crystal  space group  theory  result
Fe1 Pd3  Fm-3m  PBE  ρ 10.46 g cm⁻³; mean nearest-neighbour (NN) spacing 2.684 Å; lattice constant a 6.198 Å; shortest interatomic distance involving Pd 2.684 Å
InAl2AsBi2  Cm  r2SCAN  average Bi-site bond length (4 nearest neighbors) 2.794 Å